Sc2Ti4GeO13 (Cm) by DFT (r2SCAN) => shear modulus 71 GPa, Young's modulus 190 GPa
calcium copper platinum oxide CaCu3Pt3O8 (R3) by DFT (r2SCAN) => shear modulus 55 GPa, Young's modulus 149 GPa
ordered HfGa0.5Al0.5 (P4/mmm) by DFT (r2SCAN) => shear modulus 68 GPa, Young's modulus 171 GPa
Zr3Ni4Sn3 (I-4m2) by DFT (r2SCAN) => shear modulus 67 GPa, Young's modulus 174 GPa
Ti5CN3 (R3) by DFT-PBEsol => shear modulus 148 GPa, Young's modulus 366 GPa
NaFeAs2O7 (P21/c) by r2SCAN+U => shear modulus 38 GPa, Young's modulus 97 GPa
titanium osmium iridium germanide Ti2OsIr2Ge2 (F-43m) by DFT (r2SCAN) => shear modulus 103 GPa, Young's modulus 267 GPa
ordered Ta0.6Nb0.4C (I4/mmm) by DFT (r2SCAN) => shear modulus 225 GPa, Young's modulus 551 GPa
potassium metavanadate (Pbcn) by DFT (r2SCAN) => shear modulus 14 GPa, Young's modulus 36 GPa
lithium manganese titanium oxide Li2MnTiO4 (P4122) by r2SCAN+U => shear modulus 37.6 GPa, Young's modulus 101 GPa
Pd-Sn compound PdSn2 (I4/mcm) by DFT (r2SCAN) => shear modulus 30 GPa, Young's modulus 82 GPa
Ge2SiSe4Br4 (P2221) by r2SCAN+rVV10 => shear modulus 6 GPa, Young's modulus 14 GPa